Simulation summary

r2SCAN+U gives CrGeO4 (space group I41md) a bulk elastic modulus of 255 GPa.

r2SCAN predicts that Ba3Nb2O8 (space group R-3) has a bulk elastic modulus of 73 GPa.

r2SCAN, initial state alone predicts that Cu2CdGeSe4 (space group Pmn21) (element: Cu) has a site-averaged Cu 2p3/2 BE (initial-state approximation) of 931.38 eV and a site-to-site spread (max − min) of Cu 2p3/2 binding energies in the initial-state approximation of 0.00 eV.

r2SCAN+U gives BaV4O8 (space group C2/m) (remark: the magnetic order is undecided) a magnetization M of 0.5 μB/atom.

r2SCAN+rVV10 gives MgAuIn (space group P-62m) a magnetization M of 0.0 μB/atom.

PBEsol predicts that YFe2GaC (space group Cmcm) has a V/N of 14 Å³ per atom.

HSE06 predicts that Mn3WO6 (space group R-3) has a calculated smallest valence-to-conduction band separation at the same k-point of 2.68 eV and a calculated band gap with SOC of 2.61 eV.

RPA on RPBE's orbitals, for r2SCAN's lowest face gives B2 ScRu (space group Pm-3m) a surface energy in the random phase approximation of 2.19 J m-2.